{"formula": "amorphous-phase InGaZnO4", "case": "O atom (neighbours Ga at 1.84 Å (which has 4 O), Ga at 1.85 Å (3 O), Zn at 1.93 Å (4 O); 3.35 Å from the defect) at an O vacancy holding one H (charge 0; as H on metal; the missing O was bonded to 2 Ga and 1 Zn; nearest metals Zn at 1.8 Å, Ga at 1.9 Å, Ga at 1.9 Å, Zn at 3.2 Å and In at 3.3 Å)", "xc": "HSE06 on r2SCAN geometries", "remark": "not checked against measurements; a learned potential made the glass; it may ionize in a larger cell; this form is never the stable one in HSE06", "A_iso(¹⁷O) [MHz]": -67.2, "smallest-magnitude principal component of the oxygen-17 hyperfine interaction [MHz]": -53.7, "principal ¹⁷O HFCC (middle in magnitude) [MHz]": -54.1, "largest-magnitude principal component of the oxygen-17 hyperfine interaction [MHz]": -93.7}
{"formula": "amorphous indium gallium zinc oxide with an atomic ratio of In:Ga:Zn = 1:4:1", "case": "O atom (neighbours Ga at 1.87 Å (which has 3 O), Zn at 2.14 Å (5 O), In at 2.21 Å (5 O), In at 2.32 Å (5 O); 2.86 Å from the defect) at an O vacancy (charge +1; the missing O was bonded to 2 Ga and 1 Zn; nearest metals Ga at 1.8 Å, Ga at 1.9 Å, Zn at 2.2 Å, Zn at 3.6 Å and Zn at 3.7 Å)", "xc": "r²SCAN", "remark": "not checked against measurements; a learned potential made the glass; this form is never the stable one in HSE06", "A_iso(¹⁷O) [MHz]": -37.2, "smallest-magnitude principal component of the oxygen-17 hyperfine interaction [MHz]": -26.3, "principal ¹⁷O HFCC (middle in magnitude) [MHz]": -26.5, "largest-magnitude principal component of the oxygen-17 hyperfine interaction [MHz]": -58.7}